Q: What does r²SCAN give for YbY2HfSe6 (R3)?
A: The G-modulus is 26 GPa and the modulus of elasticity is 69 GPa.

Q: What does r²SCAN+rVV10 give for V₂O₅·3H₂O (P1, triclinic)?
A: The G-modulus is 20 GPa and the modulus of elasticity is 52 GPa.

Task: estimate the r²SCAN result for LiFe2Ir4Ga (I41/amd).
Answer: bulk elastic modulus 233 GPa

Q: What does r²SCAN give for the (100) surface of Ti3AlC4 (Pm-3m)?
A: The γ_surf is 1.61 J m-2.

Task: estimate the r²SCAN+rVV10 result for Sc₂LiTe₄ (C2/m, monoclinic).
Answer: net spin moment 0.00 Bohr magnetons per atom

Task: estimate the r²SCAN+rVV10 result for GaIrMg₂ (F4̄3m, cubic).
Answer: calculated electronic band gap 0.00 eV

Q: What does r²SCAN give for the (100) surface of Al₃Be₂As₃Te₂ (Imm2, orthorhombic) (remark: on (100), with the saddle 0.81 eV below the gas)?
A: The r2SCAN activation energy for NH₃ dissociation from the gas phase is 0.00 eV.

Task: estimate the HSE06+D3 result for In2(NH2)S2F (C2/m).
Answer: calculated electronic band gap 1.91 eV